Relaxed structures from a DFT study of the Se vacancy at the Se core of the 30° Shockley partial in ZnSe (F-43m)

They can include metastable forms and reference structures, such as a clean host or a free molecule. Learned potentials proposed many of the starting structures, and made any amorphous part.

The defect in the dipole's cell (Se287Zn288, charge +2), relaxed in r2SCAN:
575
Lattice="21.4935 -19.6491 0.9503 20.2659 19.6491 -1.1305 0 0 16.0278" pbc="T T T"
Se 11.011 9.386 -0.511
Zn 27.24 10.242 -0.544
Se 27.236 12.68 -0.515
Se 15.709 6.13 -0.356
Zn 24.965 6.969 -0.419
Se 17.994 9.396 -0.372
Se 24.94 9.41 -0.444
Zn 13.335 10.195 -0.424
Zn 20.308 10.214 -0.379
Se 13.352 12.666 -0.428
Se 20.309 12.668 -0.361
Zn 15.682 13.471 -0.364
Zn 22.62 13.495 -0.408
Zn 22.738 3.685 -0.262
Se 22.673 6.131 -0.348
Zn 18.025 6.942 -0.334
Se 22.654 15.949 -0.328
Zn 18.062 16.766 -0.281
Se 20.451 2.855 -0.231
Se 25.244 -0.43 -0.066
Zn 20.612 0.407 -0.085
Zn 27.488 0.462 -0.091
Zn 25.426 -2.888 0.128
Se 30.199 -3.628 0.238
Zn 11.585 -2.902 0.215
Se 27.865 -6.956 0.269
Zn 30.183 -6.129 0.34
Zn 9.306 -6.229 0.434
Se 9.297 -3.789 0.412
Zn 32.549 -2.91 0.574
Se 37.223 -3.714 0.655
Zn 4.697 -2.871 0.708
Se 32.766 -0.414 0.846
Se 39.685 -0.421 0.787
Zn 37.407 0.426 0.843
Se 4.873 -0.413 0.909
Zn 2.559 0.413 0.96
Se 37.59 2.873 1.052
Zn 5.136 3.664 1.248
Zn 33.086 3.796 1.189
Se 33.071 6.213 1.246
Zn 30.737 0.669 1.393
Se 30.757 3.035 1.444
Zn 28.417 7.019 1.444
Se 28.412 9.445 1.445
Zn 7.524 6.892 1.462
Zn 26.056 13.46 1.507
Se 9.914 2.77 1.556
Se 12.195 6.105 1.576
Se 26.137 6.154 1.581
Zn 14.522 6.922 1.637
Se 14.501 9.385 1.588
Se 21.467 9.394 1.622
Zn 16.823 10.198 1.629
Zn 23.773 10.213 1.568
Se 16.833 12.658 1.64
Se 23.756 12.661 1.59
Zn 19.152 13.479 1.647
Zn 12.263 3.653 1.658
Zn 26.167 3.719 1.661
Se 19.197 6.127 1.675
Zn 21.502 6.946 1.654
Se 19.189 15.936 1.716
Zn 21.504 16.778 1.686
Zn 10.678 0.505 1.846
Se 16.973 2.861 1.75
Se 23.905 2.852 1.75
Zn 19.277 3.678 1.761
Se 14.883 -0.415 1.945
Se 21.782 -0.423 1.936
Se 28.707 -0.411 1.938
Zn 17.17 0.416 1.921
Zn 24.065 0.409 1.92
Se 24.277 -16.782 2.136
Zn 19.651 -15.94 2.135
Se 19.623 -3.679 2.079
Zn 15.018 -2.861 2.101
Zn 21.93 -2.875 2.082
Se 19.708 -13.489 2.207
Zn 22.033 -12.675 2.205
Se 22.046 -10.219 2.217
Zn 17.417 -9.386 2.231
Se 24.356 -6.958 2.203
Se 17.38 -6.939 2.197
Zn 19.693 -6.131 2.169
Se 12.732 -3.719 2.2
Se 26.636 -3.684 2.154
Zn 28.957 -2.898 2.198
Se 26.677 -13.529 2.279
Zn 15.125 -12.633 2.275
Se 15.101 -10.196 2.296
Zn 24.371 -9.422 2.255
Zn 12.759 -6.165 2.285
Zn 26.675 -6.159 2.256
Se 29.026 -10.277 2.355
Zn 10.469 -9.431 2.43
Zn 31.339 -9.44 2.428
Se 10.46 -7.002 2.436
Se 31.35 -6.955 2.363
Zn 33.684 -6.175 2.52
Zn 8.146 -3.507 2.469
Se 33.727 -3.696 2.579
Se 5.788 -3.718 2.716
Zn 36.078 -2.896 2.661
Se 36.229 -0.428 2.833
Zn 40.826 0.429 2.804
Se 1.345 -0.414 2.926
Zn 33.985 0.468 2.871
Zn 5.541 0.514 3.041
Zn 36.479 3.726 3.066
Se 34.154 2.895 3.174
Se 6.333 2.789 3.26
Zn 31.918 7.013 3.269
Se 29.597 6.231 3.434
Zn 29.558 3.822 3.464
Se 8.686 6.025 3.482
Se 11.005 9.375 3.496
Zn 27.239 10.239 3.461
Se 27.236 12.675 3.49
Zn 8.749 3.537 3.57
Zn 11.003 6.897 3.569
Zn 24.964 6.966 3.589
Se 17.988 9.387 3.635
Se 24.94 9.407 3.564
Zn 13.33 10.19 3.584
Zn 20.302 10.204 3.629
Se 13.347 12.661 3.579
Se 20.297 12.656 3.646
Zn 15.677 13.468 3.644
Zn 22.607 13.478 3.61
Se 13.46 2.843 3.691
Se 27.339 2.885 3.669
Zn 15.779 3.664 3.735
Zn 22.737 3.684 3.746
Se 15.703 6.119 3.651
Se 22.672 6.129 3.659
Zn 18.019 6.933 3.673
Se 22.624 15.925 3.671
Zn 18.052 16.766 3.728
Se 20.449 2.854 3.776
Se 18.323 -0.414 3.938
Se 25.245 -0.43 3.942
Zn 13.665 0.392 3.912
Zn 20.614 0.407 3.927
Zn 27.489 0.46 3.916
Se 11.354 -0.449 3.953
Se 20.779 -16.772 4.134
Zn 23.116 -15.95 4.14
Se 16.157 -3.679 4.118
Se 23.116 -3.689 4.102
Zn 18.458 -2.863 4.077
Zn 25.426 -2.889 4.135
Se 23.182 -13.496 4.209
Zn 18.568 -12.659 4.216
Se 18.567 -10.209 4.233
Zn 20.885 -9.401 4.218
Se 20.859 -6.946 4.179
Zn 16.221 -6.127 4.203
Zn 23.176 -6.149 4.195
Se 30.199 -3.63 4.245
Zn 11.556 -2.904 4.168
Se 16.247 -13.479 4.269
Zn 25.518 -12.71 4.281
Se 25.538 -10.243 4.266
Zn 13.946 -9.389 4.312
Zn 27.864 -9.441 4.342
Se 27.865 -6.96 4.274
Se 13.916 -6.949 4.291
Zn 30.182 -6.132 4.346
Se 11.635 -10.21 4.426
Zn 9.309 -6.24 4.47
Se 9.307 -3.804 4.496
Zn 32.549 -2.911 4.581
Se 37.215 -3.716 4.662
Zn 4.656 -2.872 4.779
Se 39.67 -0.421 4.8
Se 32.768 -0.415 4.855
Zn 37.394 0.425 4.853
Se 4.655 -0.443 5.01
Zn 2.413 0.428 4.981
Se 37.583 2.872 5.059
Zn 33.086 3.797 5.2
Zn 5.151 3.614 5.286
Se 33.071 6.214 5.261
Zn 30.739 0.67 5.403
Se 30.758 3.035 5.453
Zn 7.522 6.886 5.467
Zn 28.417 7.021 5.451
Se 28.412 9.447 5.452
Zn 26.069 13.483 5.514
Se 9.959 2.795 5.603
Se 12.204 6.113 5.585
Se 26.138 6.154 5.588
Zn 14.526 6.929 5.644
Se 14.504 9.39 5.595
Se 21.467 9.392 5.629
Zn 16.825 10.199 5.636
Zn 23.772 10.216 5.576
Se 16.83 12.658 5.647
Se 23.763 12.659 5.596
Se 7.962 -0.57 5.72
Zn 12.27 3.653 5.681
Zn 26.167 3.719 5.668
Se 19.196 6.124 5.682
Zn 21.5 6.944 5.662
Zn 19.149 13.478 5.656
Se 19.182 15.933 5.722
Zn 21.499 16.769 5.695
Se 16.966 2.859 5.756
Se 23.905 2.852 5.757
Zn 19.271 3.674 5.767
Se 14.835 -0.411 5.929
Se 21.781 -0.423 5.946
Se 28.708 -0.411 5.945
Zn 17.132 0.413 5.914
Zn 24.064 0.409 5.928
Zn 10.132 0.349 5.998
Se 24.263 -16.779 6.141
Zn 19.642 -15.937 6.143
Se 19.624 -3.68 6.092
Zn 14.981 -2.858 6.109
Zn 21.93 -2.875 6.092
Se 19.706 -13.487 6.213
Zn 22.03 -12.673 6.212
Se 22.046 -10.218 6.223
Zn 17.418 -9.385 6.242
Se 24.357 -6.958 6.208
Se 17.381 -6.938 6.21
Zn 19.693 -6.132 6.179
Se 12.687 -3.681 6.205
Se 26.638 -3.684 6.16
Zn 28.958 -2.898 6.205
Se 26.68 -13.561 6.28
Zn 15.125 -12.632 6.285
Se 15.102 -10.195 6.31
Zn 24.371 -9.422 6.259
Zn 26.676 -6.16 6.261
Zn 12.748 -6.126 6.293
Se 29.025 -10.282 6.356
Zn 10.468 -9.424 6.446
Zn 31.337 -9.44 6.434
Se 31.349 -6.956 6.369
Se 10.462 -6.996 6.461
Zn 33.683 -6.175 6.528
Zn 8.072 -2.828 6.483
Se 33.726 -3.695 6.587
Se 5.798 -3.734 6.724
Zn 36.077 -2.896 6.672
Se 36.23 -0.428 6.849
Zn 40.795 0.432 6.831
Zn 33.986 0.466 6.881
Se 1.298 -0.422 6.968
Zn 6.18 0.341 7.042
Zn 36.479 3.725 7.075
Se 34.155 2.893 7.182
Se 6.353 2.811 7.294
Zn 31.916 7.026 7.282
Se 29.597 6.236 7.443
Zn 8.709 3.59 7.545
Zn 29.56 3.827 7.472
Se 8.697 6.073 7.492
Se 11.012 9.392 7.503
Zn 27.239 10.245 7.467
Se 27.231 12.676 7.495
Zn 11.015 6.916 7.573
Zn 24.963 6.968 7.596
Se 17.994 9.393 7.641
Se 24.94 9.407 7.571
Zn 13.337 10.199 7.591
Zn 20.307 10.211 7.635
Se 13.352 12.669 7.587
Zn 22.617 13.492 7.609
Se 13.475 2.86 7.705
Se 27.34 2.888 7.677
Zn 15.785 3.675 7.747
Se 15.71 6.129 7.658
Se 22.672 6.128 7.667
Zn 18.025 6.939 7.68
Se 20.305 12.663 7.651
Zn 15.681 13.472 7.652
Se 22.638 15.94 7.676
Zn 18.059 16.767 7.74
Se 20.445 2.853 7.782
Zn 22.734 3.683 7.752
Se 18.299 -0.411 7.934
Se 25.248 -0.43 7.948
Zn 13.66 0.411 7.917
Zn 20.596 0.405 7.929
Zn 27.492 0.463 7.923
Se 11.386 -0.421 7.973
Se 20.773 -16.769 8.14
Zn 23.112 -15.944 8.144
Se 16.139 -3.672 8.122
Se 23.119 -3.689 8.108
Zn 18.442 -2.86 8.082
Zn 25.429 -2.888 8.142
Se 23.182 -13.49 8.214
Zn 18.57 -12.66 8.225
Se 18.57 -10.211 8.24
Zn 20.888 -9.402 8.225
Se 20.863 -6.948 8.186
Zn 16.213 -6.12 8.211
Zn 23.179 -6.148 8.201
Zn 11.498 -2.86 8.201
Se 16.25 -13.481 8.277
Zn 25.522 -12.711 8.273
Se 25.539 -10.242 8.267
Zn 13.941 -9.375 8.318
Zn 27.865 -9.439 8.344
Se 27.866 -6.958 8.279
Se 13.905 -6.933 8.297
Se 30.2 -3.629 8.252
Se 11.631 -10.195 8.444
Zn 9.271 -6.153 8.445
Zn 30.183 -6.13 8.352
Se 9.238 -3.732 8.421
Zn 32.55 -2.91 8.589
Se 37.22 -3.713 8.672
Zn 4.679 -2.848 8.745
Se 39.671 -0.422 8.834
Se 4.761 -0.409 8.891
Se 32.769 -0.414 8.865
Zn 2.51 0.437 8.937
Zn 37.397 0.425 8.873
Se 37.586 2.873 9.067
Zn 33.087 3.797 9.207
Zn 5.15 3.648 9.266
Se 33.074 6.214 9.264
Zn 30.74 0.671 9.411
Se 30.758 3.037 9.46
Zn 7.522 6.91 9.472
Zn 28.419 7.03 9.458
Se 28.412 9.456 9.459
Zn 26.066 13.493 9.51
Se 9.956 2.826 9.584
Se 12.211 6.128 9.592
Se 26.14 6.158 9.595
Se 14.51 9.398 9.602
Se 21.469 9.395 9.636
Zn 16.831 10.206 9.643
Zn 23.773 10.22 9.581
Se 23.763 12.663 9.6
Zn 12.263 3.667 9.679
Zn 26.168 3.723 9.674
Se 19.198 6.126 9.69
Zn 14.532 6.937 9.651
Zn 21.502 6.947 9.668
Se 16.84 12.666 9.654
Zn 19.161 13.486 9.661
Se 19.202 15.942 9.731
Zn 21.523 16.784 9.695
Se 16.969 2.861 9.766
Se 23.906 2.854 9.763
Zn 19.273 3.675 9.776
Se 8.015 -0.539 9.926
Se 14.826 -0.404 9.944
Se 21.781 -0.423 9.942
Zn 17.123 0.412 9.924
Zn 24.064 0.41 9.931
Se 28.709 -0.409 9.952
Zn 10.19 0.386 9.978
Se 24.272 -16.766 10.138
Se 19.622 -3.68 10.091
Zn 14.962 -2.851 10.115
Zn 21.929 -2.875 10.095
Zn 19.645 -15.938 10.152
Se 19.709 -13.488 10.222
Zn 22.034 -12.673 10.221
Se 22.049 -10.217 10.231
Zn 17.42 -9.386 10.246
Se 24.359 -6.956 10.214
Se 17.383 -6.939 10.21
Zn 19.694 -6.132 10.183
Se 12.667 -3.674 10.213
Se 26.639 -3.683 10.167
Zn 28.959 -2.897 10.212
Se 26.68 -13.53 10.283
Zn 15.128 -12.631 10.29
Se 15.104 -10.195 10.309
Zn 24.373 -9.42 10.261
Zn 26.678 -6.159 10.267
Zn 12.729 -6.116 10.299
Se 29.026 -10.261 10.366
Zn 31.342 -9.432 10.442
Se 31.352 -6.948 10.377
Zn 10.454 -9.372 10.45
Se 10.425 -6.936 10.456
Zn 33.687 -6.171 10.536
Zn 8.092 -2.85 10.456
Se 33.73 -3.692 10.595
Se 5.805 -3.727 10.71
Zn 36.082 -2.894 10.681
Zn 40.863 0.425 10.836
Se 36.232 -0.428 10.864
Zn 6.074 0.397 10.93
Zn 33.988 0.468 10.892
Se 1.387 -0.407 10.958
Zn 36.483 3.725 11.083
Se 34.157 2.894 11.189
Se 6.329 2.842 11.283
Zn 31.915 7.027 11.279
Se 29.597 6.237 11.448
Zn 8.694 3.599 11.513
Zn 29.559 3.828 11.478
Se 8.693 6.082 11.495
Se 11.014 9.395 11.511
Zn 27.241 10.255 11.474
Se 27.228 12.689 11.501
Zn 11.014 6.918 11.577
Zn 24.966 6.974 11.602
Se 17.997 9.396 11.649
Se 24.942 9.414 11.577
Zn 13.339 10.202 11.598
Zn 20.31 10.216 11.641
Se 13.356 12.672 11.594
Zn 22.625 13.498 11.613
Se 13.472 2.86 11.708
Se 27.34 2.888 11.683
Se 15.711 6.129 11.666
Se 22.675 6.132 11.673
Zn 18.025 6.941 11.687
Se 20.313 12.669 11.659
Zn 15.687 13.475 11.658
Se 22.657 15.95 11.684
Zn 18.071 16.769 11.744
Se 20.451 2.855 11.79
Zn 15.784 3.674 11.754
Zn 22.738 3.687 11.759
Se 18.322 -0.414 11.927
Zn 13.652 0.415 11.94
Zn 20.613 0.408 11.93
Zn 27.489 0.463 11.929
Se 11.365 -0.419 12.009
Se 25.245 -0.429 11.953
Se 20.785 -16.771 12.145
Zn 23.12 -15.947 12.142
Se 16.145 -3.679 12.114
Se 23.117 -3.689 12.113
Zn 18.446 -2.862 12.083
Zn 25.427 -2.888 12.148
Se 23.186 -13.491 12.222
Zn 18.573 -12.66 12.233
Se 18.571 -10.211 12.247
Zn 20.89 -9.402 12.233
Se 20.863 -6.947 12.192
Zn 16.215 -6.125 12.21
Zn 23.179 -6.149 12.207
Zn 11.496 -2.859 12.214
Se 16.252 -13.48 12.283
Zn 25.519 -12.693 12.273
Se 25.538 -10.228 12.274
Zn 13.944 -9.381 12.318
Se 27.866 -6.952 12.288
Se 13.907 -6.942 12.287
Se 30.2 -3.626 12.259
Se 11.63 -10.193 12.429
Zn 27.865 -9.431 12.355
Zn 30.184 -6.126 12.36
Zn 9.256 -6.111 12.467
Se 9.209 -3.672 12.474
Zn 32.55 -2.909 12.596
Se 37.23 -3.71 12.679
Zn 4.707 -2.869 12.733
Se 39.702 -0.419 12.83
Se 4.865 -0.416 12.902
Se 32.765 -0.413 12.871
Zn 37.42 0.425 12.875
Zn 2.582 0.429 12.954
Se 37.594 2.873 13.074
Zn 5.133 3.685 13.249
Zn 33.086 3.798 13.211
Se 33.072 6.215 13.265
Zn 30.736 0.672 13.417
Se 30.758 3.037 13.465
Zn 7.525 6.91 13.478
Zn 28.417 7.027 13.464
Se 28.41 9.454 13.465
Zn 26.075 13.488 13.521
Se 9.93 2.811 13.565
Se 12.204 6.111 13.597
Se 26.139 6.158 13.601
Se 14.508 9.393 13.609
Se 21.471 9.399 13.643
Zn 16.83 10.204 13.649
Zn 23.775 10.224 13.587
Se 23.768 12.67 13.61
Zn 12.256 3.646 13.681
Zn 26.168 3.722 13.681
Se 19.2 6.13 13.697
Zn 14.525 6.93 13.655
Zn 21.504 6.95 13.675
Se 16.841 12.665 13.661
Zn 19.162 13.486 13.666
Se 19.21 15.944 13.738
Zn 21.532 16.781 13.702
Se 16.975 2.863 13.772
Se 23.906 2.854 13.77
Zn 19.278 3.68 13.782
Se 14.891 -0.418 13.916
Zn 10.092 0.371 13.936
Zn 17.173 0.417 13.917
Zn 24.064 0.41 13.939
Se 21.781 -0.422 13.953
Se 28.706 -0.409 13.959
Se 24.278 -16.77 14.143
Se 19.623 -3.679 14.096
Zn 14.981 -2.866 14.112
Zn 21.93 -2.874 14.101
Zn 19.655 -15.942 14.158
Se 19.712 -13.491 14.23
Zn 22.037 -12.676 14.228
Se 22.049 -10.219 14.24
Se 24.358 -6.955 14.223
Se 17.381 -6.939 14.215
Zn 19.692 -6.131 14.189
Se 12.688 -3.699 14.204
Se 26.637 -3.682 14.175
Zn 28.958 -2.897 14.219
Se 26.676 -13.506 14.288
Zn 15.127 -12.633 14.295
Se 15.104 -10.196 14.313
Zn 17.419 -9.385 14.251
Zn 24.372 -9.42 14.273
Zn 26.676 -6.158 14.277
Zn 12.748 -6.139 14.295
Se 29.027 -10.261 14.375
Zn 10.461 -9.403 14.442
Zn 31.342 -9.431 14.448
Se 10.445 -6.969 14.431
Se 31.353 -6.948 14.384
Zn 33.687 -6.171 14.542
Zn 8.078 -2.824 14.496
Se 33.73 -3.692 14.601
Se 5.812 -3.722 14.725
Zn 36.082 -2.894 14.684
Zn 40.882 0.422 14.838
Se 36.232 -0.427 14.858
Zn 6.056 0.436 14.89
Zn 33.988 0.469 14.892
Se 1.419 -0.409 14.96
Se 8.21 -0.522 15.097
Zn 36.483 3.725 15.087
Se 34.157 2.895 15.193
Se 6.298 2.866 15.27
Zn 31.916 7.019 15.284
Zn 8.667 3.579 15.485
Zn 29.558 3.825 15.484
Se 8.692 6.061 15.504
Se 29.596 6.234 15.454
Zn 11.011 6.91 15.578
Se 13.477 2.848 15.714
Se 27.339 2.887 15.69
Zn 15.787 3.678 15.758
Se 11.546 -0.476 15.907
Se 18.319 -0.411 15.948
Zn 13.796 0.404 15.92
Se 16.153 -3.679 16.121
Se 23.116 -3.689 16.121
Zn 18.454 -2.86 16.09
Se 20.792 -16.775 16.156
Zn 23.127 -15.955 16.153
Se 23.187 -13.499 16.232
Zn 18.57 -12.66 16.237
Zn 20.887 -9.401 16.239
Se 20.86 -6.947 16.199
Zn 16.219 -6.127 16.219
Zn 23.177 -6.149 16.216
Se 16.25 -13.48 16.289
Zn 25.519 -12.7 16.291
Se 18.569 -10.21 16.253
Se 25.538 -10.235 16.287
Zn 13.945 -9.389 16.324
Se 13.912 -6.949 16.295
Se 11.631 -10.202 16.433
Zn 27.865 -9.436 16.365
